With rev-vdW-DF2//r2SCAN+rVV10, we obtain for the etch step *OH + *OH → *O + H2O(g) (H2O forming from OH and a neighbouring OH; once the site has reacted with 2 HCl) on bare IrO2(110) (1.20 nm² cell) (remark: not checked against measurements; the initial surface may have a lower form) an activation energy of 2.50 eV.
With r2SCAN meta-GGA, we obtain for Va_Zn in ZnTe (N↑ − N↓ equivalent to 0 μB at q = 0 and 1 μB at q = -1) (remark: the spin is unsure; one charge would lose its carrier to a band) an offset ΔQ of the potential energy curve minima for charge states 0 and -1 of 13.84 amu^½ Å and a maximum atomic displacement between charge states 0 and -1 of 0.65 angstrom.
With r2SCAN+rVV10 on rev-vdW-DF2 geometries, we obtain for an ordered monolayer of the carboxylic acid C13H10O2 (R-COOH → RCOO* + ½ H2, R = biphenyl-4-yl) on bare Co(0001) surface (packing density 3.17 molecules/nm², 1 per supercell) (remark: this kind of calculation missed its lab check; such changes were mostly too negative) a Φ_coated − Φ_uncoated of -1.41 eV.
Calculations on the transition state of the gas-phase ligand exchange Ta(N(CH3)2)5 + SiH2Cl2 → TaH(N(CH3)2)4 + SiHCl2N(CH3)2 (S = 0 pathway, step 2 of 2) with ωB97X-D3(BJ) yield a d(Si–N) for the bond formed by the reaction of 1.90 angstrom and a Mayer bond order for the silicon–nitrogen bond established in the course of the reaction of 0.71.
With optB88-vdW on rev-vdW-DF2 geometries, we obtain for an ordered monolayer of the alkene C8H8 (Ge-H* + R-CH=CH2 → Ge-CH2CH2R*, R = phenyl) on Ge(111) surface whose outermost atoms are each bonded to one terminal H (remark: this kind of calculation missed its lab check) a more stable of the coverages 3.61 and 4.81 by energy per molecule of 3.61 molecules/nm².
With DD-r2SCAN + one-dimensional multiphonon theory with HSE06 coupling, we obtain for a nearest-neighbor B_Si–Au_Si pair in Si (N↑ − N↓ equivalent to 1 μB at q = +1 and 2 μB at q = 0) (remark: the spin is unsure; from an extrapolated curve; such values missed their lab check badly, and real capture can be far faster) a direct MPE hole capture cross section at 300 K (initial charge 0) of 1.8e-15 cm².
Calculations on Lu on Hf's site next to a vacancy of O in monoclinic HfO2 in P21/c (on the O site with 3 Hf neighbours at a mean 2.08 Å, net spin 0 μB at charge -1 and 1 μB at charge -2) with r2SCAN meta-GGA (remark: the pair isn't bound at some charges; one charge would lose its carrier to a band; such barriers missed their lab check, and real ones can be far lower) yield an Eb,n (classical, CC diagram, q = -1 before capture) of 0.25 eV.
With HSE06 on r2SCAN geometries, we obtain for Ge substituting for B at the B core of a 90° Shockley partial in BAs in F-43m, #216 (Burgers vector 1/6⟨112⟩, line along ⟨110⟩, glide plane (111), core structure: glide set, with the double-period reconstruction, one defect per 13.5 Å of line) (remark: the same calculation in r2SCAN missed its lab check in Si; includes the potential of a charged line, which depends on the cell) a segregation energy to the dislocation with EF at VBM + 0.13 eV, sign chosen so that positive means attraction of 1.62 eV and a segregation energy to the dislocation with EF at VBM + 0.98 eV, sign chosen so that positive means attraction of 1.62 eV.